First-principles data

RPBE//r2SCAN+rVV10 run on clean Ru(0001), reaction Ru(chd)(CO)3 → C9H7O3Ru* + H* (by C-H scission; Ru(chd)(CO)3 = tricarbonyl(1,3-cyclohexadiene)ruthenium), 1.01 nm² supercell (remark: not checked against measurements) finished: final-state energy with products adsorbed, relative to reactants at infinite separation = -0.39 eV
optB88-vdW//rev-vdW-DF2 run on breaking of the O–Si bond of surface-bound SiO, giving O* and Si*, on Mo(110) predosed to 16.9 Si per nm², surface cell area 1.12 nm² (remark: not checked against measurements; the surface itself rearranges; the layer rearranges into a higher form than its reference, and a lower one may exist) finished: surface reaction energy ΔE, each adsorbate in its own cell = -0.18 eV
ωB97M-V//r2SCAN+rVV10 run on α-cristobalite SiO2(101) with 4.9 single silanols per nm², reaction O-Hf(NEt2)3* → O-Hf(NEt2)(NEtCHMe)* + HNEt2 (hydrogen transfer between ligands; following O-H* + Hf(NEt2)4 → O-Hf(NEt2)3* + HNEt2; the grafted Hf is bonded to one O and one OH of the surface), 1.63 nm² cell (remark: not checked against measurements) finished: reaction energy to the separated products at the best site found = 2.47 eV
r2SCAN+rVV10//rev-vdW-DF2 run on decomposition of surface-bound C2H6 to 2 surface-bound CH3 fragments on the Rh(211) facet (remark: not checked against measurements; the slab's lower magnetic state isn't used) finished: surface reaction energy ΔE, each adsorbate in its own cell = -0.36 eV